First-principles data

Mg₄TeSeS₁₀ (P-1, No. 2), P = 2 GPa by DFT (r2SCAN) → density of states N(E) averaged over approximately EF ± 0.4 eV 0.199 states/eV per atom
Ba₂Nb₅O₉ (P4/mmm, No. 123), (001) plane strained biaxially by +3%, remaining dimensions unchanged by DFT (r2SCAN) → density of states N(E) averaged over approximately EF ± 0.4 eV 0.189 states/eV per atom, strain-induced change in total energy 34.47 meV atom⁻¹, mean in-plane stress (negative in compression) 12.68 GPa
Zr₈Co₂N (C2/m, No. 12), uniaxial ε_[010] = +2.4%, ε⊥ = 0 by DFT (r2SCAN) (remark: doubtful: the average over energy may be far from the value at the Fermi level itself, and can even change the other way) → density of states N(E) averaged over approximately EF ± 0.4 eV 0.915 states/eV per atom
InSb (Pmna, No. 53) by DFT (LDA) → density of states N(E) averaged over approximately EF ± 0.4 eV 0.517 states/eV per atom
NbP (Pnma) by MS0 → density of states N(E) averaged over approximately EF ± 0.4 eV 0.469 states/eV per atom
Cr3GaC2 (P63/mmc), +0.5% uniaxial strain along [11-20] by HSEsol → density of states N(E) averaged over approximately EF ± 0.4 eV 0.295 states/eV per atom, electron spin polarization in an energy window around EF 30.20 %, largest single-site spin moment (m_max) 2.147 Bohr magnetons
Fe₅MnNi₆ (Immm, No. 71) by DFT-PBEsol → density of states N(E) averaged over approximately EF ± 0.4 eV 1.006 states/eV per atom, electron spin polarization in an energy window around EF -2.74 %, largest single-site spin moment (m_max) 2.621 Bohr magnetons
Ti₂CrCoPt₂Al₂ (P4mm, No. 99) by DFT-PBEsol → density of states N(E) averaged over approximately EF ± 0.4 eV 0.624 states/eV per atom, electron spin polarization in an energy window around EF -0.46 %, largest single-site spin moment (m_max) 0.772 Bohr magnetons, E − E(P-4m2 ordering) 46.61 meV atom⁻¹
PdPt₃Si₄ (P-1, No. 2), uniaxial ε_[100] = -4.5%, ε⊥ = 0 by AM05 → density of states N(E) averaged over approximately EF ± 0.4 eV 0.245 states/eV per atom
Ti₅Co₂ (C2/c, No. 15), +2% axial strain in the [010] direction by r2SCAN+rVV10 (remark: doubtful: the average over energy may be far from the value at the Fermi level itself, and can even change the other way) → density of states N(E) averaged over approximately EF ± 0.4 eV 0.902 states/eV per atom
SrCd₆ZnAg₃ (Amm2, No. 38), P = 2 GPa by r2SCAN+D3(BJ)-ATM → density of states N(E) averaged over approximately EF ± 0.4 eV 0.374 states/eV per atom
Ba3NbFe2S9 (P-3m1) by DFT (r2SCAN) → density of states N(E) averaged over approximately EF ± 0.4 eV 0.433 states/eV per atom, electron spin polarization in an energy window around EF -25.13 %, largest single-site spin moment (m_max) 3.507 Bohr magnetons
La3YSc2O6 (C2/m), +1% uniaxial strain along [001], other dimensions held by optPBE-vdW → density of states N(E) averaged over approximately EF ± 0.4 eV 0.364 states/eV per atom
Pd₈SbP₂ (C2/m, No. 12), biaxially strained by +0.75% in the (100) plane by BEEF-vdW → density of states N(E) averaged over approximately EF ± 0.4 eV 0.405 states/eV per atom
C₄N₅S₃ (P-1, No. 2), P = 4 GPa by r2SCAN+D3(BJ)-ATM → density of states N(E) averaged over approximately EF ± 0.4 eV 0.148 states/eV per atom
TiNiAl₄ (F222, No. 22) by hybrid DFT (HSE06) → density of states N(E) averaged over approximately EF ± 0.4 eV 0.496 states/eV per atom
Cd2Sn2HgTe5 (P-1), P-1 order with 44% unlike pairs by hybrid DFT (HSE06) → density of states N(E) averaged over approximately EF ± 0.4 eV 0.202 states/eV per atom
In₃Al₂GaN₅Sb (Cm, No. 8), in the In₃Al₂GaN₅As lattice by DFT-PBEsol (remark: doubtful) → density of states N(E) averaged over approximately EF ± 0.4 eV 0.191 states/eV per atom
Ba4AgAu2Bi (R3m), R3m order with 50% unlike pairs by GAM → density of states N(E) averaged over approximately EF ± 0.4 eV 0.647 states/eV per atom
CrNi2 (Pnma) by DFT (r2SCAN) → density of states N(E) averaged over approximately EF ± 0.4 eV 1.159 states/eV per atom, shear modulus (VRH average) 97.32 GPa, aggregate Young's modulus Y (VRH) 259.1 GPa, Poisson's ratio (Voigt–Reuss–Hill average) 0.331, longitudinal sound speed in the polycrystalline material 6.606 km s⁻¹, transverse sound velocity vt of the polycrystalline aggregate 3.320 km s⁻¹
Mg₄Ta₂Pd₃Ir₃ (P4/mmm, No. 123) by DFT (r2SCAN) → density of states N(E) averaged over approximately EF ± 0.4 eV 0.515 states/eV per atom
Ni₁₂AlP₃ (P4/mmm, No. 123) by DFT (r2SCAN) → density of states N(E) averaged over approximately EF ± 0.4 eV 0.735 states/eV per atom, shear modulus (VRH average) 89.55 GPa, aggregate Young's modulus Y (VRH) 236.6 GPa, elastic constant C11 317.6 GPa, elastic constant C12 173.0 GPa, elastic constant C13 172.0 GPa
HfTiSn₂Se₂Te₆ (P1, No. 1) by r2SCAN+D3(BJ) → density of states N(E) averaged over approximately EF ± 0.4 eV 0.361 states/eV per atom
TaNbCN (P-1, No. 2) by BLYP → density of states N(E) averaged over approximately EF ± 0.4 eV 0.306 states/eV per atom
Ru₆Ag₆CuNi₃ (Fmm2, No. 42), +4.5% shear deformation between [001] and [100] by HSEsol → density of states N(E) averaged over approximately EF ± 0.4 eV 0.597 states/eV per atom
HfTiSn₄Al₆ (I-42m, No. 121), in the HfTiGa₄Al₆ lattice by v2-sregTM → density of states N(E) averaged over approximately EF ± 0.4 eV 0.377 states/eV per atom
Ta₂TiSi₃C₆ (P3m1, No. 156) by LAK (remark: doubtful: the average over energy may be far from the value at the Fermi level itself, and can even change the other way) → density of states N(E) averaged over approximately EF ± 0.4 eV 0.280 states/eV per atom
LaCoAl4 (Cmcm) by DFT (LDA) → density of states N(E) averaged over approximately EF ± 0.4 eV 0.463 states/eV per atom
In₆PBi₂Sb₃ (Cm, No. 8), +1% axial strain in the [001] direction by MS1 → density of states N(E) averaged over approximately EF ± 0.4 eV 0.089 states/eV per atom
Co₃Ga₂Al (I4/mmm, No. 139), ordered I4/mmm structure with 56% unlike-atom pairs by DFT (r2SCAN) → density of states N(E) averaged over approximately EF ± 0.4 eV 0.549 states/eV per atom, E − E(P4/mmm ordering) 0.706 meV atom⁻¹
Ti₅MoFe₆ (Immm, No. 71) by DFT (r2SCAN) (remark: doubtful) → density of states N(E) averaged over approximately EF ± 0.4 eV 0.622 states/eV per atom, electron spin polarization in an energy window around EF 48.83 %, largest single-site spin moment (m_max) 1.190 Bohr magnetons
ScAuAl (P-62c, No. 190), (10-10) plane strained biaxially by +1.6%, remaining dimensions unchanged by DFT-PBEsol → density of states N(E) averaged over approximately EF ± 0.4 eV 0.485 states/eV per atom, mean in-plane stress (negative in compression) 3.820 GPa